Computed values

CuAl2 [I4/mcm], (001) surface, C16 structure, 16.8 Å slab, relaxed in the 1×1 cell, cut between atomic planes 1.20 Å apart, with Cu outermost on one side and Al on the other; DFT (r2SCAN); work function φ (on the side cut with Cu outermost) 4.38 eV; work function φ (on the side cut with Al outermost) 3.95 eV